We ran r2SCAN on C at the symmetric [1-100] tilt grain boundary with (11-21) boundary plane in hcp Ru (1 solute atom per 0.84 nm²) (remark: not checked against measurements; the host has moments that may be an artifact) and found that its segregation energy of the interstitial solute to the free surface, referenced to an interstitial site in bulk Ru, most favourable site on either fracture surface (negative favours segregation) is -1.72 eV.
When H at the coincidence interface of Ru(0001) with Ta-terminated WC-type TaN(0001) (one solute atom per 1.01 nm², matched at 16:13 surface cells, rotated by 13.9°, TaN strained by 2.2% and 2.2%) is calculated with r2SCAN (remark: not checked against measurements; an idealized interface, with no sites tried inside the TaN; the host has moments that may be an artifact; the conductor would break within itself first), the free-surface segregation energy from an interstitial site in bulk Ru (negative if bound), solute on the Ru fracture surface is -0.97 eV.
When C at the Ru/TiN coincidence phase boundary, (0001) plane of Ru against the N-terminated (111) plane of TiN (solute coverage 1 atom per 1.01 nm², 16:13 coincidence cell, 13.9° rotation, TiN strained 0.3% and 0.3%) is calculated with r2SCAN (remark: not checked against measurements; an idealized interface, with no sites tried inside the TiN), the free surface segregation energy, bulk Ru interstitial site → TiN fracture surface (negative when surface-bound) is -0.84 eV.
We ran r2SCAN on B-segregated Ru(0001)/3C-SiC(111) coincidence interface, Si-terminated (solute coverage 1 atom per 0.76 nm², 4:3 coincidence cell, 30° rotation, SiC strained 1.4% and 1.4%) (remark: not checked against measurements; an idealized interface, with no sites tried inside the SiC; a lower, rearranged form isn't counted; includes a transfer of charge that parted faces wouldn't have) and found that its free surface segregation energy, bulk Ru interstitial site → SiC fracture surface (negative when surface-bound) is -1.56 eV.
We ran r2SCAN on C at the Ru(0001)/Ti(0001) coincidence interface (solute coverage 1 atom per 1.01 nm², 16:13 coincidence cell, 13.9° rotation, Ti strained 2.2% and 2.2%) (remark: not checked against measurements; an idealized interface, with no sites tried inside the Ti; a lower, rearranged form isn't counted; the conductor would break within itself first) and found that its free-surface segregation energy from an interstitial site in bulk Ru (negative if bound), solute on the Ru fracture surface is -1.79 eV.